{"compound": "beta-Ta2N", "system": "Li_Ta, 1-in-18 replacement", "method": "DFT-PBEsol", "near-Fermi-level density of states (DOS, window half-width ≈ 0.4 eV) [states/eV per atom]": 0.324}
{"compound": "bcc Au", "system": "Y_Au, 1-in-32 replacement", "method": "DFT-r2SCAN", "near-Fermi-level density of states (DOS, window half-width ≈ 0.4 eV) [states/eV per atom]": 0.255}